Compound & System & Theory & Remark & Result \\
\hline
amorphous HfO$_{2}$ with a surface fluorine density of 6.7 nm⁻² & surface F atom (bonded to Hf; 1.8 Å below the adsorbate-free surface's top heavy atom) beside intact adsorbed H2S, surface coverage 0.84 nm⁻² & r2SCAN on r2SCAN+rVV10 geometries & one small patch, and a learned potential made the glass; the surface is metastable, as it has a lower form & ground-state partial charge on F from Bader analysis -0.75 e; atoms-in-molecules (AIM) charge on F with the core vacancy present and its charge counted 0.01 e \\
Ge(100)-(2×1), with one OH and one H on each dimer, and every OH on the same side of the row & F atom (bonded to Ge of the surface; one of 2 alike) of reacted F2 (split into 2 × F (on Ge)), coverage 0.78 per nm² & r2SCAN on r2SCAN+rVV10 geometries & other products may be lower & ground-state partial charge on F from Bader analysis -0.71 e; atoms-in-molecules (AIM) charge on F with the core vacancy present and its charge counted 0.01 e; adsorbate Bader electron gain in the core-hole state (overstates charge transfer) 0.30; range of initial-state F 1s core-level shifts among like atoms (max − min) 0.30 eV \\